[r²SCAN+rVV10] β-Si3N4(0001) slab capped with 6.0 NH2/nm² and 6.0 NH/nm², etch step (*N)2(*NH)SiF + HF(g) → (*N)2SiF2···*NH2 (HF adding across the Si-N back bond (to *NH); biaxially strained by +4%), 1.62 nm² cell (remark: charges from the smooth valence density): total Bader charge of the atoms that came from the gas (at the transition state) = -0.27 e, total Bader charge of the atoms that came from the gas (with the products adsorbed) = -0.37 e